Simulation summary

Ti<sub>5</sub>CuNi<sub>2</sub> (I4/mmm, #139) was studied in EAM (force field), where its bulk modulus equals 116 GPa.
La<sub>3</sub>Al<sub>3</sub>Ga (Imm2, #44) was studied in DFT-r2SCAN, where its bulk modulus equals 51 GPa.
BaAu2InSn (I-4m2) was studied in PET-OMat-S (machine-learned potential), where its bulk modulus equals 52 GPa.
W<sub>2</sub>Ir<sub>3</sub>RhAl<sub>2</sub> (I4mm, #107) was studied in DFT-HSE06, where its bulk modulus equals 303 GPa.
Within PET-OMat-S (machine-learned potential), Ni<sub>5</sub>Si<sub>2</sub> (Cccm, #66) is found to have a bulk modulus of 199 GPa.
V<sub>6</sub>Cr<sub>2</sub>Mo<sub>3</sub>In (Immm, #71) was studied in SevenNet-l3i5 (machine-learned potential), where its bulk modulus equals 228 GPa.
Within DFT-HSE06, TiSb<sub>4</sub> (Cmmm, #65) is found to have a bulk modulus of 50 GPa.
Within SevenNet-0 (machine-learned potential), Fe5Ga2Si (I4/mmm) is found to have a bulk modulus of 164 GPa.
Within N12, CaZnSiGeN<sub>4</sub> (I-4, #82) is found to have a bulk modulus of 157 GPa.
Within DFT-HSE06, Mn<sub>3</sub>CdGe<sub>2</sub> (P6/mmm, #191) is found to have a bulk modulus of 55 GPa.
MgMnBi<sub>2</sub>S<sub>4</sub>Cl<sub>2</sub> (C2/m, #12) was studied in DFT-PBEsol (remark: not the ground state), where its bulk modulus equals 44 GPa.
Within DFT-r2SCAN, strontium metavanadate (C2/m, #12) (remark: doubtful: two programs disagree under PBEsol) is found to have a bulk modulus of 79 GPa.
Within DFT-PBEsol, Zr<sub>4</sub>N<sub>5</sub> (I4/m, #87) is found to have a bulk modulus of 217 GPa.
Within PET-OMat-S (machine-learned potential), YHf<sub>5</sub>N<sub>6</sub> (C2/m, #12) is found to have a bulk modulus of 235 GPa.
Zr<sub>3</sub>InB (Pm-3m, #221) was studied in HISS, where its bulk modulus equals 129 GPa.
Within DFT-PBEsol, Zr2Sn (Pnma) is found to have a bulk modulus of 115 GPa.
Sc<sub>4</sub>Rh<sub>8</sub>TlInAl<sub>2</sub> (I4/mmm, #139) was studied in PET-OMAD-S (machine-learned potential), where its bulk modulus equals 161 GPa.
Cd<sub>3</sub>SnTe<sub>4</sub> (Pm-3m, #221) was studied in DFT-r2SCAN, where its bulk modulus equals 52 GPa.
Cu<sub>3</sub>BiSe<sub>4</sub> (Pmn2<sub>1</sub>, #31) was studied in SevenNet-l3i5 (machine-learned potential), where its bulk modulus equals 58 GPa.
Within MACE-MPA-0 (machine-learned potential), Au<sub>2</sub>HgO<sub>4</sub> (I4<sub>1</sub>/a, #88) is found to have a bulk modulus of 86 GPa.
SrPdIn (P-62m) was studied in PET-MAD-S 1.6 (machine-learned potential), where its bulk modulus equals 56 GPa.
SrBe<sub>2</sub>P<sub>2</sub> (I4/mmm, #139) was studied in PET-MAD-S 1.6+D3(BJ) (machine-learned potential), where its bulk modulus equals 74 GPa.
InGa<sub>3</sub>Se<sub>4</sub>Te<sub>4</sub> (P1, #1) was studied in PET-MAD-S 1.6+D3(BJ) (machine-learned potential), where its bulk modulus equals 33 GPa.
SrMgRh<sub>4</sub> (F-43m, #216) was studied in HSE12, where its bulk modulus equals 140 GPa.